Calculated properties

amorphous multicomponent oxide with In, Ga and Zn cations in a mole ratio of 1:3:6, Zn atom (bonded to 4 O; 3.57 Å from the defect) at an O vacancy holding one H (charge +1; as H on metal; the missing O was bonded to 1 Ga and 3 Zn; nearest metals Zn at 1.8 Å, Zn at 1.8 Å, Zn at 2.7 Å, Zn at 2.9 Å and Ga at 2.9 Å) by HSE06 on r2SCAN geometries (remark: such values missed their lab check; a learned potential made the glass; includes a lasting rearrangement of the glass) → ⁶⁷Zn quadrupole coupling constant (C_Q) -17.4 MHz